First-principles data

Crystal	Space group	Case	Method	Remark	Specific surface energy [J/m²]
tetragonal Ca5HO4	I4/m, no. 87	(101) facet	r2SCAN+rVV10	-	0.64
trigonal CsLaCu2Sb2	P-3m1, no. 164	(0001) facet, same orientation, cut at a different position	r2SCAN	-	0.62
La2ON	I41/amd	(112) surface	r2SCAN	-	1.18
cubic CsAcTe2	Fm-3m, no. 225	(111) facet	r2SCAN+rVV10	perhaps lowered by a distortion	0.42
orthorhombic beryllium hydroxide (Be(OH)2)	Cmc21, no. 36	(010) facet	r2SCAN+rVV10	perhaps lowered by a distortion	0.35
monoclinic Ca3La8N9H2	C2/m, no. 12	(40-3) facet	r2SCAN+rVV10	-	0.82
hexagonal LiReN2	P63/mmc, no. 194	(0001) facet, same orientation, cut at a different position	r2SCAN	may be polar	2.66
monoclinic Pr2FeCoSi6	Cm, no. 8	(010) facet, treated as non-magnetic	r2SCAN	-	1.35
BaPdPb	Pnma	(010) surface	r2SCAN	-	0.57
B2 AuCd	Pm-3m, no. 221	(111) facet	r2SCAN	-	0.83
B2 Mg0.5Hg0.5	-	(211) facet	PBE	-	0.56
monoclinic Y2CuO2Br3	P21/m, no. 11	(102) facet	r2SCAN+rVV10	perhaps lowered by a distortion	0.51